tetragonal InHCl in No. 139 / HISS / V/N 29 Å³ per atom
BaGa2 in Fd-3m / HSE06 (remark: doubtful: it includes the strain energy of another functional's geometry) / formation enthalpy -0.4 eV atom⁻¹
Nb3WO8 in Pm-3m, +2.4% uniaxial strain along [111], other dimensions held / PBEsol / calculated E_g 0.0 eV
ZrIr2Pd in P4/mmm, on the lattice of ZrIr2Ni / r2SCAN (remark: without LO-TO splitting) / maximum zone-center phonon frequency (no LO-TO splitting) 242 1/cm
hexagonal ordered Ba0.5Ca0.5Se in No. 194 / SG4 (remark: without LO-TO splitting) / maximum zone-center phonon frequency (no LO-TO splitting) 241 1/cm
cubic Tl2VF6 in No. 225 / optB88-vdW (remark: doubtful: the average over energy may be far from the value at the Fermi level itself, and can even change the other way) / DOS within ~0.2 eV of E_F 0.874 states/eV per atom
Au2SiS3 in Cmc21 / LAK (remark: doubtful: it includes the strain energy of another functional's geometry) / formation enthalpy -0.5 eV atom⁻¹
trigonal CoAuAgIn2 in No. 156 / r2SCAN / V/N 19 Å³ per atom
orthorhombic ordered AlP0.5Sb0.5 in No. 26, uniaxial strain ∥ [001]: +2.4% / TASK / calculated E_g 1.9 eV
tetragonal CaMg3La2 in No. 123 / MACE-MPA-0 (machine-learned potential) / G_H 19.02 GPa / aggregate Young's modulus Y (VRH) 47.64 GPa / C11 46.58 GPa / C12 26.28 GPa / C13 25.26 GPa / C33 42.22 GPa
tetragonal ordered MgSe0.5Te0.5 in No. 123 / MS2 / calculated smallest valence-to-conduction band gap at the same k-point 1.345 eV
tetragonal ZnHfN2 in No. 122 / LDA / m_e* 0.61 m₀